Calculated properties

the reaction CH3CH2I* → CH2CH2I* + H* on Ru(0001) precovered with 4.9 C2H5 per nm², 1.02 nm² cell / harmonic transition-state theory on r2SCAN+rVV10//rev-vdW-DF2 (remark: the same calculation in rev-vdW-DF2 missed its lab check on clean surfaces' barriers; the layer has a lower arrangement that the search missed; the barrier may be too high, as the path starts above the reactants' lowest state; the search may have missed a lower arrangement of the layer; any barrier to entering the layer is left out) / log10(s_r) at 300 °C, with s_r the reactive sticking coefficient without blocking by the layer: -4.4